DFT (PBEsol) run on Na2HgO2 (space group I4/mmm, tetragonal), -4.5% biaxial strain in the (001) plane, other dimensions held finished: E_strained − E_unstrained = 22.17 meV atom⁻¹, mean in-plane stress σ_∥ (positive = tensile) = -5.728 GPa
WC run on Si2GeSn (space group P-4m2), -2% biaxial strain in the (001) plane finished: E_strained − E_unstrained = 7.716 meV atom⁻¹, mean in-plane stress σ_∥ (positive = tensile) = -2.593 GPa
MACE-MPA-0+D3(BJ) (machine-learned potential) run on cassiterite (stannic oxide), -2% biaxial strain in the (001) plane finished: E_strained − E_unstrained = 8.903 meV atom⁻¹, mean in-plane stress σ_∥ (positive = tensile) = -5.960 GPa
PET-OMAD-S (machine-learned potential) run on alpha-calcium metal, -3% biaxial strain in the (001) plane finished: E_strained − E_unstrained = 4.628 meV atom⁻¹, mean in-plane stress σ_∥ (positive = tensile) = -0.661 GPa